Formula	Symmetry	Method	Result
CuGe2P3	Imm2	r²SCAN	3d orbital population per Cu atom (occupied states) 9.7; centre of gravity of the occupied Cu 3d states with respect to the Fermi energy -3.64 eV; 4s orbital population per Ge atom (occupied states) 1.3; centre of gravity of the occupied Ge 4s states with respect to the Fermi energy -10.76 eV; 4p orbital population per Ge atom (occupied states) 2.4; 3p orbital population per P atom (occupied states) 3.7
wurtzite cadmium(II) selenide	-	r2SCAN+rVV10	4d orbital population per Cd atom (occupied states) 10; band center ε_4d − E_VBM of occupied Cd states -7.85 eV; 4p orbital population per Se atom (occupied states) 5.2; band center ε_4p − E_VBM of occupied Se states -1.99 eV
PdTi6Ge2	P-62m	r²SCAN	3d orbital population per Ti atom (occupied states) 2.9; centre of gravity of the occupied Ti 3d states with respect to the Fermi energy -1.44 eV; 4d orbital population per Pd atom (occupied states) 9.1; centre of gravity of the occupied Pd 4d states with respect to the Fermi energy -4.51 eV; 4s orbital population per Ge atom (occupied states) 1.4; centre of gravity of the occupied Ge 4s states with respect to the Fermi energy -9.07 eV
Cu3(PO4)2·H2O	C2/c	r2SCAN+U	2p orbital population per O atom (occupied states) 5.1; band center ε_2p − E_VBM of occupied O states -3.32 eV
IrY3O7	Cmcm	r²SCAN	4d orbital population per Y atom (occupied states) 1.1; band center ε_4d − E_VBM of occupied Y states -3.37 eV; 5d orbital population per Ir atom (occupied states) 6.3; band center ε_5d − E_VBM of occupied Ir states -4.26 eV; 2p orbital population per O atom (occupied states) 4.9; band center ε_2p − E_VBM of occupied O states -3.09 eV
InCoZr	Pmma	r²SCAN	5p orbital population per In atom (occupied states) 2.4; centre of gravity of the occupied In 5p states with respect to the Fermi energy -2.80 eV
rubidium phosphinate	Pnma	r²SCAN	4p orbital population per Rb atom (occupied states) 6.0; band center ε_4p − E_VBM of occupied Rb states -8.17 eV; 1s orbital population per H atom (occupied states) 1.1; band center ε_1s − E_VBM of occupied H states -3.71 eV; 3p orbital population per P atom (occupied states) 1.9; band center ε_3p − E_VBM of occupied P states -4.66 eV
CuNi6V2	P4_2/mnm	r²SCAN	3d orbital population per V atom (occupied states) 4.0; centre of gravity of the occupied V 3d states with respect to the Fermi energy -2.46 eV; 3d orbital population per Ni atom (occupied states) 8.8; centre of gravity of the occupied Ni 3d states with respect to the Fermi energy -2.18 eV; 3d orbital population per Cu atom (occupied states) 9.7; centre of gravity of the occupied Cu 3d states with respect to the Fermi energy -3.54 eV
Na3Pb2NpSe6	C2/m	r2SCAN+rVV10	4p orbital population per Se atom (occupied states) 4.7; centre of gravity of the occupied Se 4p states with respect to the Fermi energy -1.84 eV
Sn4Pt2SrBa	Amm2	r²SCAN	5p orbital population per Ba atom (occupied states) 6.0; centre of gravity of the occupied Ba 5p states with respect to the Fermi energy -13.94 eV; 5d orbital population per Pt atom (occupied states) 9.1; centre of gravity of the occupied Pt 5d states with respect to the Fermi energy -3.56 eV; 5s orbital population per Sn atom (occupied states) 1.6; centre of gravity of the occupied Sn 5s states with respect to the Fermi energy -7.34 eV
C16H20N10O4S2Zn	P-1	r2SCAN+rVV10	2p orbital population per N atom (occupied states) 3.7; band center ε_2p − E_VBM of occupied N states -4.66 eV; 1s orbital population per H atom (occupied states) 0.6; band center ε_1s − E_VBM of occupied H states -6.85 eV; 3p orbital population per S atom (occupied states) 4.3; band center ε_3p − E_VBM of occupied S states -1.61 eV
Al3Zr12Sb	Pmmm	r²SCAN	4d orbital population per Zr atom (occupied states) 3.1; centre of gravity of the occupied Zr 4d states with respect to the Fermi energy -1.44 eV; 3p orbital population per Al atom (occupied states) 2.5; centre of gravity of the occupied Al 3p states with respect to the Fermi energy -2.11 eV; 5s orbital population per Sb atom (occupied states) 1.5; centre of gravity of the occupied Sb 5s states with respect to the Fermi energy -10.44 eV
Li3TeO4H	P2_1/m	r2SCAN+rVV10	1s orbital population per H atom (occupied states) 0.3; band center ε_1s − E_VBM of occupied H states -4.85 eV; 5s orbital population per Te atom (occupied states) 1.2; band center ε_5s − E_VBM of occupied Te states -7.97 eV; 5p orbital population per Te atom (occupied states) 2.0; band center ε_5p − E_VBM of occupied Te states -3.93 eV
La4Sn2N	P21/m	r²SCAN	5d orbital population per La atom (occupied states) 1.8; centre of gravity of the occupied La 5d states with respect to the Fermi energy -2.12 eV; 4f orbital population per La atom (occupied states) 0.2; centre of gravity of the occupied La 4f states with respect to the Fermi energy -1.95 eV; 5s orbital population per Sn atom (occupied states) 1.4; centre of gravity of the occupied Sn 5s states with respect to the Fermi energy -6.89 eV
Y6MoSb2	P-62m	r2SCAN+rVV10	5p orbital population per Sb atom (occupied states) 3.9; centre of gravity of the occupied Sb 5p states with respect to the Fermi energy -3.07 eV
half-Heusler NiTmSb	-	r²SCAN	5d orbital population per Tm atom (occupied states) 2.3; band center ε_5d − E_VBM of occupied Tm states -2.84 eV; 3d orbital population per Ni atom (occupied states) 8.9; band center ε_3d − E_VBM of occupied Ni states -1.95 eV; 5s orbital population per Sb atom (occupied states) 1.5; band center ε_5s − E_VBM of occupied Sb states -10.14 eV
RbCsGeBr4	I4mm	r2SCAN+rVV10	4p orbital population per Ge atom (occupied states) 1.7; 4p orbital population per Br atom (occupied states) 5.5; band center ε_4p − E_VBM of occupied Br states -2.87 eV
Bi2K8Se	Immm	r2SCAN+rVV10	4p orbital population per Se atom (occupied states) 5.4; band center ε_4p − E_VBM of occupied Se states -2.04 eV
Pd3NiZrHf2As4	Pm	r²SCAN	4d orbital population per Pd atom (occupied states) 9.2; centre of gravity of the occupied Pd 4d states with respect to the Fermi energy -3.93 eV; 4s orbital population per As atom (occupied states) 1.5; centre of gravity of the occupied As 4s states with respect to the Fermi energy -12.13 eV; 4p orbital population per As atom (occupied states) 3.7; centre of gravity of the occupied As 4p states with respect to the Fermi energy -4.27 eV
YBi3Ti3O12	Pc	r²SCAN	4d orbital population per Y atom (occupied states) 1.1; band center ε_4d − E_VBM of occupied Y states -2.89 eV; 6s orbital population per Bi atom (occupied states) 1.8; band center ε_6s − E_VBM of occupied Bi states -7.98 eV; 6p orbital population per Bi atom (occupied states) 1.3; band center ε_6p − E_VBM of occupied Bi states -3.48 eV
Cr9Ga3BaO19	P6_3mc	r2SCAN+U	5p orbital population per Ba atom (occupied states) 5.9; band center ε_5p − E_VBM of occupied Ba states -11.11 eV; 4s orbital population per Ga atom (occupied states) 0.5; band center ε_4s − E_VBM of occupied Ga states -7.49 eV; 4p orbital population per Ga atom (occupied states) 0.8; band center ε_4p − E_VBM of occupied Ga states -5.53 eV
gadolinium scandium oxide	R-3c	r²SCAN	5d orbital population per Gd atom (occupied states) 1.2; band center ε_5d − E_VBM of occupied Gd states -2.40 eV; 4f orbital population per Gd atom (occupied states) 7.1; band center ε_4f − E_VBM of occupied Gd states -2.82 eV; 3d orbital population per Sc atom (occupied states) 1.2; band center ε_3d − E_VBM of occupied Sc states -2.52 eV
InSc4SbN2	P-6m2	r²SCAN	3d orbital population per Sc atom (occupied states) 1.7; centre of gravity of the occupied Sc 3d states with respect to the Fermi energy -2.60 eV; 5s orbital population per In atom (occupied states) 1.2; centre of gravity of the occupied In 5s states with respect to the Fermi energy -5.19 eV; 5p orbital population per In atom (occupied states) 2.3; centre of gravity of the occupied In 5p states with respect to the Fermi energy -2.19 eV
MgPd3H	Pm-3m	r²SCAN	4d orbital population per Pd atom (occupied states) 9.5; centre of gravity of the occupied Pd 4d states with respect to the Fermi energy -2.57 eV; 1s orbital population per H atom (occupied states) 1.1; centre of gravity of the occupied H 1s states with respect to the Fermi energy -7.33 eV
ZnAg5Sc6	Cmmm	r²SCAN	3d orbital population per Sc atom (occupied states) 1.9; centre of gravity of the occupied Sc 3d states with respect to the Fermi energy -1.73 eV; 4d orbital population per Ag atom (occupied states) 9.7; centre of gravity of the occupied Ag 4d states with respect to the Fermi energy -5.38 eV; 3d orbital population per Zn atom (occupied states) 9.9; centre of gravity of the occupied Zn 3d states with respect to the Fermi energy -7.20 eV
BeLi2B2O5	C2/c	r²SCAN	2p orbital population per B atom (occupied states) 1.1; band center ε_2p − E_VBM of occupied B states -4.45 eV; 2p orbital population per O atom (occupied states) 5.0; band center ε_2p − E_VBM of occupied O states -2.70 eV
Ru5ZrHf4	P4/mmm	r²SCAN	5d orbital population per Hf atom (occupied states) 2.8; centre of gravity of the occupied Hf 5d states with respect to the Fermi energy -3.12 eV; 4d orbital population per Zr atom (occupied states) 2.9; centre of gravity of the occupied Zr 4d states with respect to the Fermi energy -3.01 eV; 4d orbital population per Ru atom (occupied states) 7.4; centre of gravity of the occupied Ru 4d states with respect to the Fermi energy -2.91 eV
AlCs2BS4	Fddd	r2SCAN+rVV10	5p orbital population per Cs atom (occupied states) 6.0; band center ε_5p − E_VBM of occupied Cs states -7.98 eV; 3p orbital population per Al atom (occupied states) 1.6; 2p orbital population per B atom (occupied states) 2.2; 3p orbital population per S atom (occupied states) 4.8; band center ε_3p − E_VBM of occupied S states -2.12 eV
Sr3Pd2Ga4	C2/m	r²SCAN	4d orbital population per Pd atom (occupied states) 9.5; centre of gravity of the occupied Pd 4d states with respect to the Fermi energy -2.98 eV; 4s orbital population per Ga atom (occupied states) 1.3; centre of gravity of the occupied Ga 4s states with respect to the Fermi energy -6.22 eV; 4p orbital population per Ga atom (occupied states) 2.5; centre of gravity of the occupied Ga 4p states with respect to the Fermi energy -1.98 eV
uranium boron carbide	Cmcm	r²SCAN	6d orbital population per U atom (occupied states) 2.6; 5f orbital population per U atom (occupied states) 2.7; centre of gravity of the occupied U 5f states with respect to the Fermi energy -1.16 eV; 2p orbital population per B atom (occupied states) 2.2; 2p orbital population per C atom (occupied states) 2.9; centre of gravity of the occupied C 2p states with respect to the Fermi energy -3.24 eV
YbTm2Se4	Pnma	r2SCAN+rVV10	5d orbital population per Tm atom (occupied states) 1.8; 5d orbital population per Yb atom (occupied states) 1.6; 4f orbital population per Yb atom (occupied states) 13.6; centre of gravity of the occupied Yb 4f states with respect to the Fermi energy -0.09 eV; 4p orbital population per Se atom (occupied states) 4.7; centre of gravity of the occupied Se 4p states with respect to the Fermi energy -3.86 eV
LiTlNpBr5	C2/c	r2SCAN+U	4p orbital population per Br atom (occupied states) 5.4; band center ε_4p − E_VBM of occupied Br states -2.40 eV